Calculated properties

ordered Mg₀.₅Cd₀.₅O [P4/mmm, No. 123] was studied in HSE06 hybrid DFT (remark: doubtful: it includes the strain energy of another functional's geometry), where its alloy formation enthalpy from the Fm3̄m parent compounds CdO and MgO equals 157.4 meV atom⁻¹.
Within r²SCAN+D4, MgCd3O4 [Pm-3m] (remark: doubtful: it includes the strain energy of another functional's geometry) is found to have an alloy formation enthalpy from the Fm3̄m parent compounds CdO and MgO of 108.7 meV atom⁻¹.